According to DFT (PBEsol), WMoCSi in P3m1, trigonal ((0001) biaxial strain, ε = -1%) has an ε_zz (z normal to the (0001) plane) of 0.685 %.

According to DFT (PBE), Mg5In in P-62m (+1.5% uniaxial strain along [0001]) has an average volume per atom of 23 Å3/atom.

According to DFT (PBE), Sn2GeS3 in P-3m1, trigonal has an average volume per atom of 24 Å3/atom.

At the PBE0 level, ScInGaAlS6 in R3, rhombohedral ((11-20) biaxial strain, ε = -1.5%) shows a calculated smallest valence-to-conduction band gap at the same k-point of 3.453 eV.

According to DFT-LDA, GaSb in I-4m2, tetragonal (under uniaxial strain of -0.75% in the [110] direction) has a density of states within about 0.2 eV of the Fermi energy of 0.378 states/eV per atom, an average v_F of 12.27 10⁵ m/s, a strain energy of 0.601 meV atom⁻¹ and a uniaxial normal stress (compression negative) of -0.927 GPa.

In the lab, unstrained TiO2 (anatase, I41/amd) shows a hole mass of 0.8 m_e. At the DFT (r2SCAN) level, TiO2 in P3_221, trigonal ((0001) biaxial strain, ε = +0.8%) (remark: doubtful) shows a direction-averaged hole mass m_h (harmonic mean) of 1.701 m_0.

At the DFT (PBE) level, Sn5SbAs6 in Cm, monoclinic ((100) biaxial strain, ε = +0.5%) shows a unit-cell parameter a of 7.285 Å, a lattice constant b of 12.11 Å, a c-axis lattice parameter of 7.909 Å, a crystal density of 6.124 g/cc, a ⟨d_NN⟩ of 2.708 Å and a min. Sb–1NN distance of 2.689 Å.

According to DFT (PBE), Si2CGe in P3m1 (-1.5% uniaxial strain along [0001]) has a mean lateral strain ε_lat of 0.677 %.

At the DFT (PBE) level, SnPbSi6 in P-42m (remark: without LO-TO splitting) shows a top zone-centre optical mode of 434 1/cm.

According to HSE03, SrTaSbO6 in F-43m, cubic has a calculated VBM–CBM gap of 4.4 eV.

According to PBE+U, LiNiSiO4 in Imma, orthorhombic has a unit-cell parameter a of 5.402 Å, a lattice constant b of 5.676 Å and a c-axis lattice parameter of 8.368 Å.

According to DFT (r2SCAN), delta′-NbN in P63/mmc (started as P63/mmc) has a density of states within about 0.2 eV of the Fermi energy of 0.182 states/eV per atom and an average v_F of 4.626 10⁵ m/s.

According to MACE-MPA-0 (machine-learned potential), HfZrGe2O8 in P-4m2, tetragonal has a stiffness matrix element C44 of 50.95 GPa, a Poisson's ratio ν_H in the Hill approximation of 0.344, an aggregate compressional wave velocity V_P of 6.440 km s⁻¹, an isotropic aggregate V_S of 3.140 km s⁻¹ and a Debye temperature Θ_D from the average sound velocity of 449.1 K.

According to DFT (PBE), D022 TaAl3 in I4/mmm (+2% uniaxial strain along [001], other dimensions held) has a ⟨d_NN⟩ of 2.730 Å, a min. Al–1NN distance of 2.730 Å and a longest Al–neighbour distance in the first coordination sphere of 2.917 Å.

At the DFT (PBE) level, Co2FeMg in P4/mmm, tetragonal shows an enthalpy of formation of 0.0 eV/atom.

According to HSE06@PBE, AuPSn2O6 in Pmm2, orthorhombic has a calculated VBM–CBM gap of 1.3 eV.